DFT results

K2FeGeTe4 (I-42m), neutral vacancy on the K sublattice, 32-atom supercell by sX-LDA (remark: doubtful: the run may have ended in a false, metastable or unconverged electronic or spin state) -> total spin magnetic moment of the cell 19 Bohr magnetons, maximum spin magnetic moment on a single atom 4.283 Bohr magnetons
2H β-CuCNS, Hf-on-Cu substitution, 1 of 8 replaced by r²SCAN+D3(BJ) -> total spin magnetic moment of the cell 3 Bohr magnetons, maximum spin magnetic moment on a single atom 0.536 Bohr magnetons
zinc-blende ZnTe, Sn-on-Te substitution, 1 of 16 replaced by r2SCAN meta-GGA (remark: doubtful) -> total spin magnetic moment of the cell 0.250 Bohr magnetons, maximum spin magnetic moment on a single atom 0.038 Bohr magnetons
In4AlAs3Sb2 (P1), Hf-on-In substitution (site 2 of 4), 1 of 12 replaced by HSEsol (remark: doubtful) -> total spin magnetic moment of the cell 0.000 Bohr magnetons, maximum spin magnetic moment on a single atom 0.000 Bohr magnetons
Nb14WFe (P4/mmm), neutral vacancy on the Nb sublattice (site 4 of 5), 32-atom supercell by r2SCAN meta-GGA (remark: doubtful) -> total spin magnetic moment of the cell 1.547 Bohr magnetons
β-indium monoselenide, Al-on-Se substitution, 1 of 16 replaced by r²SCAN+D3(BJ) (remark: doubtful: the moment doesn't fit the electron count, so bands are partly filled on this k-mesh) -> total spin magnetic moment of the cell 0.778 Bohr magnetons, maximum spin magnetic moment on a single atom 0.162 Bohr magnetons
Ruddlesden–Popper Sr3Ti2O7 (I4/mmm), Lu-on-Sr substitution (12-fold site), 1 of 6 replaced by DFT (PBEsol) (remark: doubtful) -> total spin magnetic moment of the cell 0.323 Bohr magnetons, maximum spin magnetic moment on a single atom 0.114 Bohr magnetons
Pb3SnO6 (R-3), In substituting for Pb (site 1 of 2), 16.7% In by r2SCAN meta-GGA -> total spin magnetic moment of the cell 1 Bohr magnetons, maximum spin magnetic moment on a single atom 0.122 Bohr magnetons
YRhZn4 (F-43m), Hf substituting for Y, 1 in 4 by HSE06 hybrid DFT (remark: doubtful) -> total spin magnetic moment of the cell 0.250 Bohr magnetons, maximum spin magnetic moment on a single atom 0.052 Bohr magnetons
CsAgSnCl6 (P312), neutral vacancy on the Cl sublattice, 27-atom supercell by r2SCAN meta-GGA -> total spin magnetic moment of the cell 1 Bohr magnetons, maximum spin magnetic moment on a single atom 0.248 Bohr magnetons
Mo3S2SeTe3 (Cm), Fe-on-Mo substitution (next to 1 S, 2 Se and 3 Te), 1 of 15 replaced by r²SCAN+rVV10 -> total spin magnetic moment of the cell 2 Bohr magnetons, maximum spin magnetic moment on a single atom 2.341 Bohr magnetons
VPd3 (Pm-3m), Mo substituting for V, 11.1% Mo by r2SCAN meta-GGA -> total spin magnetic moment of the cell 13.34 Bohr magnetons, maximum spin magnetic moment on a single atom 1.920 Bohr magnetons
AgCuAl2S4 (I-42m), Co-on-Al substitution, 1 of 8 replaced by r²SCAN+rVV10 (remark: doubtful: the moment doesn't fit the electron count, so bands are partly filled on this k-mesh) -> total spin magnetic moment of the cell 3.111 Bohr magnetons, maximum spin magnetic moment on a single atom 2.365 Bohr magnetons
NpCu2Ge2 (I4/mmm), Ni substituting for Cu, 1 in 10 by r2SCAN meta-GGA -> total spin magnetic moment of the cell 19.3 Bohr magnetons, maximum spin magnetic moment on a single atom 3.782 Bohr magnetons
Na2LiIrCl6 (R3), Hg substituting for Na (site 1 of 2), 1 in 8 by r2SCAN meta-GGA -> total spin magnetic moment of the cell 1 Bohr magnetons, maximum spin magnetic moment on a single atom 0.398 Bohr magnetons
CoC14N2H18O5 (Pm), P substituting for O (site 1 of 5), 1 in 5 by rVV10 -> total spin magnetic moment of the cell 2 Bohr magnetons, maximum spin magnetic moment on a single atom 1.572 Bohr magnetons
Hf3Zr2SSe9 (P3m1), neutral Zr vacancy (site 2 of 2), 45-atom cell by MS-B86bl (remark: doubtful: the moment doesn't fit the electron count, so bands are partly filled on this k-mesh) -> total spin magnetic moment of the cell 2.9 Bohr magnetons, maximum spin magnetic moment on a single atom 0.312 Bohr magnetons
Hg4Zn2Se3Te3 (P3m1), Cu-on-Zn substitution (next to 4 Se), 1 of 6 replaced by optB88-vdW (remark: doubtful: the moment doesn't fit the electron count, so bands are partly filled on this k-mesh) -> total spin magnetic moment of the cell 0.772 Bohr magnetons, maximum spin magnetic moment on a single atom 0.165 Bohr magnetons
MgCdTe2 (P1), Ga substituting for Cd (site 1 of 2), 1 in 8 by AM05 (remark: doubtful: the moment doesn't fit the electron count, so bands are partly filled on this k-mesh) -> total spin magnetic moment of the cell 0.833 Bohr magnetons, maximum spin magnetic moment on a single atom 0.197 Bohr magnetons
Sr3ScCrO6 (R-3c), Ba-on-Sr substitution, 8.33% Ba substitution by MGGAC (remark: not the ground state) -> total spin magnetic moment of the cell 12 Bohr magnetons, maximum spin magnetic moment on a single atom 2.782 Bohr magnetons
C (Fd-3m), Ga substituting for C, 1 in 54 by r2SCAN meta-GGA (remark: doubtful: the moment doesn't fit the electron count, so bands are partly filled on this k-mesh) -> total spin magnetic moment of the cell 0.776 Bohr magnetons, maximum spin magnetic moment on a single atom 0.135 Bohr magnetons
WO3 (P4/nmm), V substituting for W, 1 in 8 by r2SCAN meta-GGA (remark: doubtful) -> total spin magnetic moment of the cell 0.117 Bohr magnetons, maximum spin magnetic moment on a single atom 0.052 Bohr magnetons
Rb2TeSe2 (Cc), neutral vacancy on the Te sublattice, 30-atom supercell by DFT (PBEsol) -> total spin magnetic moment of the cell 0.001 Bohr magnetons, maximum spin magnetic moment on a single atom 0.116 Bohr magnetons
Ba3HfSn2O9 (P-3m1), Bi-on-Sn substitution, 25% Bi substitution by r²SCAN+D3(BJ)-ATM (remark: doubtful) -> total spin magnetic moment of the cell 0.440 Bohr magnetons, maximum spin magnetic moment on a single atom 0.077 Bohr magnetons